Task: estimate the DFT-PBEsol result for cubic Co1 Cu3 Mo4 Nb4 Ti4 in P-43m.
Answer: crystallographic density Dx 8.269 g/cm3, average nearest-neighbour interatomic distance 2.676 Å, unit-cell parameter a 6.217 Å, average distance from Co to its 8 nearest neighbors 2.665 Å and average distance from Cu to its 8 nearest neighbors 2.701 Å